crystal  space group  case  method  result
hexagonal pentatitanium trisilicide  -  -  DFT-r2SCAN  avg. imaginary dielectric constant from band-to-band transitions (800–2500 nm) 33.3; volume-normalized absorption cross-section of a small spherical particle in water, averaged over λ = 700–1350 nm 4.1 μm² per μm³; volume-normalized absorption cross-section of a small spherical particle in water, averaged over λ = 400–700 nm 16.2 μm² per μm³
K2MnV2O7  P-421m  -  r2SCAN+U  bulk modulus 39 GPa
As1 Ge2 P3 Zn2  C2, no. 5  -  DFT-HSE06  V/N 20.7 A^3/atom
Ge1 O9 V3  P4/ncc, no. 130  -  derived from Berry phases for the Born charges (r2SCAN+U)  largest principal value of Z*(V) 4.69 e
Mo1 Nb1  Cmmm, no. 65  -  DFT-r2SCAN  G 72 GPa; Young's modulus E 194 GPa
AlTe (aluminum monotelluride)  P63/mmc, no. 194  -  derived from AMSET without the carriers' screening of phonons (r2SCAN's bands fitted to HSE06's, with spin-orbit coupling), and from the phonons' Boltzmann equation (r2SCAN+rVV10)  dimensionless figure of merit at 600 K, optimised over electron concentration, with the phonon thermal conductivity scaled from 300 K 0.226
TiPdSi  Pnma  -  DFT-r2SCAN  magnetic moment 0.00 μB per atom
pyrite-type gold diantimonide  -  -  DFT-r2SCAN  magnetic moment 0.00 μB per atom
Cl2 Cu2 O6 Se2 Sr1  P21, no. 4  -  r2SCAN+U  theoretical direct gap E_g^dir 2.08 eV
Ru1 Zr3  P4/mmm, no. 123  (102)-oriented surface  DFT-r2SCAN  E_vac − E_F 4.08 eV
Li1 O4 Rb1 Zn3  Cm, no. 8  -  DFT-r2SCAN  enthalpy of formation -1.67 eV per atom
RbW2O6  Fd-3m  -  DFT-PBEsol  maximum atomic magnetic moment μ_max 0.20 Bohr magnetons; saturation magnetization 0.08 T; absolute value of the spin polarization at E_F 91 %; E(lowest non-FM order) − E(FM) 13 meV per magnetic atom